Calculated properties

According to LDA on PBEsol geometries, silicon atoms randomly occupying cobalt lattice sites in Co2Si in Pnma, no. 62 (3.1 per 100 lattice sites, or 5% of the Co sites, begun with parallel moments) (remark: any ferromagnetism of this host is weak, and may not be real) has a mean size of an atom's magnetic moment of 0.07 μB and a largest size of an atom's magnetic moment of 0.23 μB.